Within PET-OMat-S (machine-learned potential), Ga2Co3Fe (space group No. 123) is found to have a V/N of 12 A^3/atom.

Ta8V8Fe5Co3 (space group P422) was studied in r2SCAN, where its V/N equals 14 A^3/atom.

Within r2SCAN, the (110) surface of Hf3Se4 (space group No. 12) (13.7 Å film) is found to have a surface formation energy of 0.8 J/m2.

The (100) surface of Cu5Ge (space group Cmmm) (3.6 Å film) was studied in HISS, where its electron work function equals 4.3 eV.

Within optB86b-vdW, the (010) surface of lithium azide (LiN3) (space group No. 12) (9.9 Å film) is found to have a calculated lowest direct band-gap energy E_dir of 4.024 eV.

Within r2SCAN+D4, a freestanding sheet of LaI3 (space group No. 63) (1 layer) is found to have a calculated lowest direct band-gap energy E_dir of 2.553 eV.

Within PBEsol+DMFT, RuHfPb2O6 (space group No. 87) is found to have a largest lasting magnetic moment of any d shell in the paramagnetic regime of 1.667 Bohr magnetons and a largest instantaneous d-shell magnetic moment of 2.026 Bohr magnetons.

A sulfur-on-selenium substitution (S(Se)) (next to 1 Cu and 2 In) in AlIn4CuSe8 (space group No. 111) (1 in 16) was studied in LDA (remark: doubtful: it includes the strain energy of another functional's geometry), where its substitutional energy equals -0.3 eV.